Simulation summary

When Au1 In1 (phase not stated) is measured, the formation enthalpy is -10.8 kcal/mol (298.15 K). According to DFT (PBEsol), Au1 In1 (space group R-3m) has a formation enthalpy of -0.14 eV/atom.
At the PET-OMat-S (machine-learned potential) level, Mn2 Re1 Si1 (space group Fm-3m) shows a formation enthalpy of -0.17 eV/atom.